Calculated properties

According to RPBE on r²SCAN geometries, the recoil ejection of HfCl from the surface of hydroxylated monoclinic HfO2(001), with 7.6 bridging OH per nm², then modified (OH replaced by Cl: 1.9 per nm²) (kick along the outward normal to the group HfCl as a whole, which has 5 Hf-O bonds to the surface and whose Hf lies 2.25 Å below the highest atom, 1.06 nm² cell at 0 K) (remark: not checked against measurements) has a frozen-geometry removal energy E_rem of neutral HfCl of 18.13 eV.
According to r²SCAN+rVV10 on r²SCAN geometries, the recoil ejection of GeF from the surface of initially bare Ge(100), with buckled dimers (p(2×2)), then modified (added F: 12.5 per nm²) (kick along the outward normal to the group GeF as a whole, which has 2 Ge-Ge and 2 Ge-F bonds to the surface and whose Ge lies 1.73 Å below the highest atom, 1.28 nm² cell at 0 K) (remark: the same calculation in r2SCAN missed its lab check on differences between elements' cohesive energies) has a frozen-geometry removal energy E_rem of neutral GeF of 5.37 eV.